We ran r²SCAN+U on CrMn7Ca7SrO21 [No. 1] and found that its ΔEf is -2.56 eV atom⁻¹. When FeNb3N [No. 63] is calculated with r2SCAN, the ΔEf is -0.56 eV atom⁻¹. We ran r2SCAN on Ni6NbTi [No. 187] and found that its ΔEf is -0.36 eV atom⁻¹. We ran r²SCAN+rVV10 on MnZn2K2Te4 [No. 12] and found that its ΔEf is -0.79 eV atom⁻¹. When Fr2NaScF6 [Fm-3m] is calculated with r2SCAN, the ΔEf is -3.53 eV atom⁻¹. When Rh4SiB [No. 15] is calculated with r2SCAN, the ΔEf is -0.49 eV atom⁻¹. We ran r2SCAN on HfK2Ge2O7 [No. 15] and found that its ΔEf is -2.45 eV atom⁻¹. We ran r2SCAN on Ca5Ir2Zn5 [C2/m] and found that its ΔEf is -0.33 eV atom⁻¹.